Simulation summary

With optB88-vdW, we obtain for YZrHCl (R3m, #160) a density of states within about 0.2 eV of the Fermi level of 1.080 states/eV per atom and a mean Fermi velocity of 1.588 10⁵ m/s.